Q: What does r²SCAN give for tetragonal InZn2Rh5B2 (P4/mbm, No. 127)?
A: The field gradient Vzz (Zn) is -0.89 ×10²¹ V/m², the field gradient's asymmetry (Zn) is 0.02, the quadrupole coupling size (Zn) is 2.62 MHz, the highest NQR line (Zn) is 0.787 MHz, the field gradient Vzz (In) is 1.62 ×10²¹ V/m² and the field gradient's asymmetry (In) is 0.00.

Q: What does r²SCAN give for MgNi2Ga3 (Cmcm)?
A: The interband ε2 (3 eV) is 13 and the interband ε2 (5 eV) is 8.3.

Q: What does r²SCAN give for monoclinic CuAsOSe (P21, No. 4)?
A: The formation energy is -0.56 eV per atom.

Q: What does r²SCAN give for tetragonal Ag6LaSi2 (P4/mmm, No. 123)?
A: The states at the Fermi level per eV per atom of its element (La 5d) is 0.70, the states at the Fermi level per eV per atom of its element (La 4f) is 0.081, the states at the Fermi level per eV per atom of its element (Ag 4d) is 0.054 and the states at the Fermi level per eV per atom of its element (Si 3p) is 0.30.

Q: What does r2SCAN+U give for triclinic CrO5P (P-1, No. 2)?
A: The elastic constant (C44) is 32.4 GPa, the elastic constant (C55) is 49.9 GPa, the elastic constant (C66) is 68.3 GPa, the elastic constant (C14) is 18.3 GPa, the elastic constant (C15) is 35.0 GPa and the elastic constant (C16) is 17.4 GPa.

Task: estimate the r²SCAN result for orthorhombic ZrP2O7 (Pnnm, No. 58).
Answer: mean Bader charge (Zr) 2.86 e, mean Bader charge (P) 3.94 e and mean Bader charge (O) -1.53 e

Q: What does r²SCAN give for tetragonal VTi2Sc (P4/mmm, No. 123)?
A: The formation energy is 0.08 eV per atom.

Task: estimate the r2SCAN+U result for triclinic Ti2Fe4O9 (P-1, No. 2).
Answer: effective density of valence states at 300 K 5.2e+20 per cm³, distance to the next valence band of its spin 0.05 eV and distance to the valence top of the other spin 1.15 eV

Task: estimate the r2SCAN+rVV10 result for orthorhombic InBiS3 (Ama2, No. 40).
Answer: electrons per atom (filled shells, Bi 6s) 1.9, band centre from the valence band top (filled shells, Bi 6s) -9.81 eV, electrons per atom (filled shells, Bi 6p) 2.2, electrons per atom (filled shells, In 5s) 1.0, band centre from the valence band top (filled shells, In 5s) -6.03 eV and electrons per atom (filled shells, In 5p) 1.5

Task: estimate the r²SCAN result for monoclinic C2H8CdCl3N (P21/c, No. 14).
Answer: r2SCAN gap without the coupling 4.85 eV

Q: What does r²SCAN give for rhombohedral Zn16IrZr2 (R3m, No. 160)?
A: The calculated band gap is 0.00 eV.

Task: estimate the r²SCAN result for trigonal PtKRbC2 (P3m1, No. 156).
Answer: calculated band gap 1.17 eV